Calculated properties

| crystal | case | theory | remark | D_0 [eV] |
|---|---|---|---|---|
| gas-phase dissociation WPhCl5 → WCl5 + Ph | - | ωB97M-V//ωB97X-D3(BJ) | not checked against measurements | 1.26 |
| dissociation of CHCl$_{2}$I into CHCl$_{2}$ and I in the gas phase | - | CCSD(T)//ωB97X-D3(BJ) | not checked against measurements | 1.85 |
| gas-phase dissociation Mo(NtBu)F → Mo(NtBu) + F | - | ωB97M-V//ωB97X-D3(BJ) | not checked against measurements; a ground state's spin is unsure | 6.19 |
| the gas-phase dissociation SiHFI2 → SiHI2 + F | - | r2SCAN-D4//ωB97X-D3(BJ) | not checked against measurements | 6.14 |
| the gas-phase dissociation EtCp → C5H4 (SMILES [C]1C=CC=C1) + C2H5 | parent molecule: ethylcyclopentadienyl radical | CCSD(T)//ωB97X-D3(BJ) | not checked against measurements | 4.42 |
| the gas-phase dissociation CF3CHFCF3 → CF3CHFCF2 + F | parent molecule: 1,1,1,2,3,3,3-heptafluoropropane | ωB97M-V//ωB97X-D3(BJ) | not checked against measurements | 5.32 |
| SeH + SiH$_{3}$ dissociation channel of the isolated SeH(SiH$_{3}$) molecule | - | PBE0-D3(BJ)//ωB97X-D3(BJ) | not checked against measurements | 3.18 |
| Bi + OH dissociation channel of the isolated Bi(OH) molecule | - | PBE0-D3(BJ)//ωB97X-D3(BJ) | not checked against measurements | 2.70 |
| the gas-phase dissociation CuF(NH2) → Cu(NH2) + F | - | CCSD(T)//ωB97X-D3(BJ) | not checked against measurements | 4.16 |
| the gas-phase dissociation InMe3(OH2) → InMe3 + H2O | - | B2GP-PLYP-D3(BJ)//ωB97X-D3(BJ) | not checked against measurements | 0.38 |
| dissociation of S$_{2}$Cl$_{2}$ into SSCl and Cl in the gas phase | parent molecule: disulfur dichloride | CCSD(T)//ωB97X-D3(BJ) | not checked against measurements | 2.09 |
| gas-phase dissociation SnH(OMe) → Sn(OMe) + H | - | B2GP-PLYP-D3(BJ)//ωB97X-D3(BJ) | not checked against measurements | 2.58 |
| CoBr(CO)$_{2}$ + CO dissociation channel of the isolated CoBr(CO)$_{3}$ molecule | - | PBE0-D3(BJ)//ωB97X-D3(BJ) | not checked against measurements; a ground state's spin is unsure | 1.00 |
| gas-phase dissociation WO(NMe2)2 → WO(NMe2) + NMe2 | - | r2SCAN-D4//ωB97X-D3(BJ) | not checked against measurements | 3.98 |
| dissociation of PO$_{2}$H into PO$_{2}$ and H in the gas phase | - | CCSD(T)//ωB97X-D3(BJ) | not checked against measurements | 3.44 |
| gas-phase dissociation SiH2(iPr) → SiH2 + iPr | - | ωB97M-V//ωB97X-D3(BJ) | not checked against measurements | 2.31 |
| gas-phase dissociation Ni(CO)3(NMe3) → Ni(CO)2(NMe3) + CO | - | B2GP-PLYP-D3(BJ)//ωB97X-D3(BJ) | not checked against measurements | 1.59 |
| gas-phase dissociation Ge(OH)(dmamp) → Ge(OH) + dmamp | dmamp: 1-dimethylamino-2-methyl-2-propoxo | B2GP-PLYP-D3(BJ)//ωB97X-D3(BJ) | not checked against measurements | 4.71 |
| dissociation of AlF$_{2}$Cl into AlF$_{2}$ and Cl in the gas phase | - | r2SCAN-D4//ωB97X-D3(BJ) | not checked against measurements | 4.90 |
| gas-phase dissociation SiH2(nPr) → SiH(nPr) + H | - | B2GP-PLYP-D3(BJ)//ωB97X-D3(BJ) | not checked against measurements | 2.86 |
| the gas-phase dissociation Ru(NH2) → Ru + NH2 | - | B2GP-PLYP-D3(BJ)//ωB97X-D3(BJ) | not checked against measurements; an atom's spin-orbit lowering may be too small | 2.64 |
| the gas-phase dissociation AlMe2(StBu) → AlMe2 + StBu | - | r2SCAN-D4//ωB97X-D3(BJ) | not checked against measurements | 3.82 |
| gas-phase dissociation HfMe(OMe) → HfMe + OCH3 | - | ωB97M-V//ωB97X-D3(BJ) | not checked against measurements | 5.11 |
| gas-phase dissociation TaF5(py) → TaF5 + pyridine | py: pyridine | B2GP-PLYP-D3(BJ)//ωB97X-D3(BJ) | not checked against measurements | 1.55 |
| gas-phase dissociation Ru(CO)4(CNMe) → Ru(CO)4 + CNMe | CNMe: methyl isocyanide | B2GP-PLYP-D3(BJ)//ωB97X-D3(BJ) | not checked against measurements | 1.76 |
| HfCl(OH) + OH dissociation channel of the isolated HfCl(OH)$_{2}$ molecule | - | ωB97M-V//ωB97X-D3(BJ) | not checked against measurements; the spin-orbit correction may lower a closed shell slightly too much | 5.44 |
| the gas-phase dissociation Mo(OAc)2 → Mo(OAc) + OAc | - | PBE0-D3(BJ)//ωB97X-D3(BJ) | not checked against measurements | 5.27 |
| the gas-phase dissociation OsI4 → OsI3 + I | - | r2SCAN-D4//ωB97X-D3(BJ) | not checked against measurements | 2.31 |
| gas-phase dissociation MeCH=NH → CH3CNH + H | parent molecule: ethanimine | CCSD(T)//ωB97X-D3(BJ) | not checked against measurements | 4.06 |
| gas-phase dissociation RuCp(allyl) → RuCp + allyl | - | B2GP-PLYP-D3(BJ)//ωB97X-D3(BJ) | not checked against measurements | 4.10 |
| gas-phase dissociation Ir(acac) → Ir + acac | acac: acetylacetonato | r2SCAN-D4//ωB97X-D3(BJ) | not checked against measurements; includes a large, rough spin-orbit shift | 3.43 |
| dissociation of P(O)H into PO and H in the gas phase | - | ωB97M-V//ωB97X-D3(BJ) | not checked against measurements | 2.81 |